Computed values

Compound & System & Functional & Remark & Result \\
\hline
amorphous oxide of Ga and Zn in the atomic ratio 2:1 & Ga atom (neighbours O at 1.86, 1.91 and 1.92 Å; nearest metal Ga at 2.92 Å; 2.04 Å from the defect) with the most spin in its sphere at an O vacancy holding one H (charge 0; as H on metal; the missing O was bonded to 2 Ga and 1 Zn; nearest metals Ga at 1.8 Å, Ga at 2.0 Å, Zn at 2.4 Å, Ga at 3.6 Å and Ga at 3.6 Å) & HSE06 on r2SCAN geometries & a learned potential made the glass; it may ionize in a larger cell; this form is never the stable one in HSE06 & atomic s spin population ρ$_s$ in the PAW sphere 0.211 electrons; on-site p spin magnetisation within the PAW radius 0.117 electrons; net spin of d character in the atom's projector augmented-wave sphere 0.001 electrons \\
NbOI$_2$-structured monolayer NbOBr$_2$ & +2% uniaxial strain along the halogen-bridged direction with the perpendicular axis clamped, polar-start relaxation & GGA-PBEsol & not checked against measurements & repeat distance along the metal-oxygen chains 3.864 angstrom; halogen-bridged-axis lattice constant 7.105 angstrom; thickness between the outermost atomic planes 4.14 angstrom; dimerization, long minus short halogen-bridged metal–metal distance 1.019 angstrom; in-plane 2D electric polarization 118 pC/m; mean effective charge of a metal cation over its polar off-centre shift 10.2 e \\